Simulation summary

Task: estimate the PBEsol+D3(BJ) result for monoclinic ZnLiRbS2 (C2/c) (remark: doubtful: it includes the strain energy of another functional's geometry).
Answer: formation energy per atom -1.2 eV atom⁻¹